Calculated properties

diamond cubic silicon in Fd-3m, No. 227, substitutional Y (Y(Si)), most stable configuration of each charge state
functional: HSE06
defect relaxation volume in charge state +1 at EF = E_VBM: 10.7 Å^3
relaxation volume in charge state +1 with the Fermi level at the conduction band minimum: 7.8 Å^3
minimum dE_f/dε over defect orientations for biaxial tensile strain in the (001) plane, q = +1, EF at the VBM: -150 meV/%
(dE_f/dε_∥)_max over orientations, (001) biaxial strain, tension positive, q = +1, EF = E_VBM: -48 meV/%
rate of change of the formation energy with uniaxial-stress tensile strain along [110], q = +1, Fermi energy at the valence band edge, lowest value over orientations: -96 meV/%
max. dE_f/dε over orientations (uniaxial stress ∥ [110], tensile ε > 0, q = +1, EF = E_VBM): -23 meV/%

molybdenum mononitride (MoN) in Pnma, No. 62, H interstitial migration, at the highest saddle for diffusion within the (100) plane, H next to 1 N, host N displaced off the lattice sites
functional: r²SCAN
remark: rough, from a coarse k-mesh
relaxation volume: 5.4 Å^3

C11b molybdenum disilicide, Ge incorporated on the Mo sublattice (Ge(Mo))
functional: GGA-PBEsol
remark: not checked against measurements
relaxation volume: 8.1 Å^3
rate of change of formation energy with (001) in-plane biaxial tensile strain: -230 meV/%
∂E_form/∂ε for [100] uniaxial loading with free lateral relaxation, tensile strain positive: -85 meV/%

4H-silicon carbide, Si self-interstitial (Si(i)), most stable configuration of each charge state
functional: HSE06
remark: not checked against measurements
defect relaxation volume in charge state +2 at EF = E_VBM: 11.4 Å^3
relaxation volume in charge state +2 with the Fermi level at the conduction band minimum: 12.2 Å^3
dE_f/dε_∥ ((001) biaxial strain, tension positive, charge state +2, EF = E_VBM): -287 meV/%
dE_f/dε (uniaxial stress ∥ [100], tensile ε > 0, q = +2, EF = E_VBM): -114 meV/%

Si2N2O in Cmc21, O on N's site, in its lowest form at each charge
functional: r²SCAN
remark: not checked against measurements
defect relaxation volume in charge state +1 at EF = E_VBM: -5.3 Å^3
relaxation volume in charge state +1 with the Fermi level at the conduction band minimum: 5.3 Å^3
dE_f/dε_∥ ((001) biaxial strain, tension positive, charge state +1, EF = E_VBM): 73 meV/%
dE_f/dε (uniaxial stress ∥ [100], tensile ε > 0, q = +1, EF = E_VBM): 29 meV/%

Au in Fm-3m, Ru on Au's site
functional: RPBE
remark: the same calculation in PBEsol missed its lab check
relaxation volume: -4.4 Å^3
rate of change of formation energy with (111) in-plane biaxial tensile strain: 19 meV/%
∂E_form/∂ε for [100] uniaxial loading with free lateral relaxation, tensile strain positive: 3 meV/%

Ni2Al3 in P-3m1, W on Ni's site
functional: r²SCAN
relaxation volume V_rel calculated with a supercell of 180 lattice sites: 12.9 Å^3
nearest defect atom–Al distance: 2.51 angstrom
Bader net charge of the tungsten atom forming the defect: -3.69 e

C-type scandium oxide, Zr incorporated on the Sc sublattice (Zr(Sc)), most stable configuration of each charge state
functional: DD-r²SCAN
remark: not checked against measurements
defect relaxation volume in charge state -1 at EF = E_VBM: 6.2 Å^3
relaxation volume in charge state -1 with the Fermi level at the conduction band minimum: 4.9 Å^3
minimum dE_f/dε over defect orientations for biaxial tensile strain in the (001) plane, q = -1, EF at the VBM: -86 meV/%
(dE_f/dε_∥)_max over orientations, (001) biaxial strain, tension positive, q = -1, EF = E_VBM: -75 meV/%
rate of change of the formation energy with uniaxial-stress tensile strain along [110], q = -1, Fermi energy at the valence band edge, lowest value over orientations: -59 meV/%
max. dE_f/dε over orientations (uniaxial stress ∥ [110], tensile ε > 0, q = -1, EF = E_VBM): -7 meV/%

monoclinic gallium oxide, vacancy-N pair (V(O)–N(O)), in the energetically most favorable arrangement on its migration route
functional: HSE06
remark: a rival form or path lies close; not checked against measurements
defect relaxation volume in charge state -1 at EF = E_VBM: 1.1 Å^3
relaxation volume in charge state -1 with the Fermi level at the conduction band minimum: -6.4 Å^3

Al3Y in P63/mmc, Al vacancy
functional: r²SCAN
relaxation volume V_rel calculated with a supercell of 96 lattice sites: -2.2 Å^3

monoclinic ZrO2 in P21/c, F on O's site next to Si on Zr's site, in its lowest form at each charge
functional: r²SCAN
remark: not checked against measurements
defect relaxation volume in charge state -1 at EF = E_VBM: 9.8 Å^3
relaxation volume in charge state -1 with the Fermi level at the conduction band minimum: 9.6 Å^3
dE_f/dε_∥ ((001) biaxial strain, tension positive, charge state -1, EF = E_VBM): -82 meV/%
dE_f/dε (uniaxial stress ∥ [100], tensile ε > 0, q = -1, EF = E_VBM): -109 meV/%

alpha-quartz GeO2 in P3121, interstitial H, in its lowest form at each charge
functional: r²SCAN
remark: not checked against measurements
defect relaxation volume in charge state +1 at EF = E_VBM: -1.1 Å^3
relaxation volume in charge state +1 with the Fermi level at the conduction band minimum: 5.5 Å^3
dE_f/dε_∥ ((001) biaxial strain, tension positive, charge state +1, EF = E_VBM): 21 meV/%
rate of change of the formation energy with uniaxial-stress tensile strain along [100], q = +1, Fermi energy at the valence band edge, lowest value over orientations: -10 meV/%
max. dE_f/dε over orientations (uniaxial stress ∥ [100], tensile ε > 0, q = +1, EF = E_VBM): 20 meV/%

wurtzite gallium nitride, Li incorporated on the Ga sublattice (Li(Ga)), most stable configuration of each charge state
functional: HSE06
remark: not checked against measurements
V_rel (q = 0): 3.6 Å^3
slope of the defect formation energy versus biaxial strain in the (001) plane (tensile positive) for charge state 0: -88 meV/%
strain derivative of the defect formation energy for uniaxial stress along [100] (tensile strain positive), charge state 0, minimum over defect orientations: -53 meV/%
strain derivative of the defect formation energy for uniaxial stress along [100] (tensile strain positive), charge state 0, maximum over defect orientations: -18 meV/%

zinc-blende indium phosphide in F-43m, No. 216, P vacancy (V(P)), most stable configuration of each charge state
functional: HSE06
defect relaxation volume in charge state -1 at EF = E_VBM: -24.5 Å^3
relaxation volume in charge state -1 with the Fermi level at the conduction band minimum: -38.7 Å^3
minimum dE_f/dε over defect orientations for biaxial tensile strain in the (001) plane, q = -1, EF at the VBM: 19 meV/%
(dE_f/dε_∥)_max over orientations, (001) biaxial strain, tension positive, q = -1, EF = E_VBM: 259 meV/%
rate of change of the formation energy with uniaxial-stress tensile strain along [110], q = -1, Fermi energy at the valence band edge, lowest value over orientations: 9 meV/%
max. dE_f/dε over orientations (uniaxial stress ∥ [110], tensile ε > 0, q = -1, EF = E_VBM): 128 meV/%

monoclinic HfO2 in P21/c, C on O's site next to C on O's site, in its lowest form at each charge
functional: HSE06
remark: not checked against measurements
defect relaxation volume in charge state +1 at EF = E_VBM: 2.0 Å^3
relaxation volume in charge state +1 with the Fermi level at the conduction band minimum: 2.1 Å^3

corundum (alumina), H-Ge pair (H(i)–Ge(Al)), most stable configuration of each charge state
functional: r²SCAN
remark: not checked against measurements
defect relaxation volume in charge state -1 at EF = E_VBM: 12.4 Å^3
relaxation volume in charge state -1 with the Fermi level at the conduction band minimum: 4.4 Å^3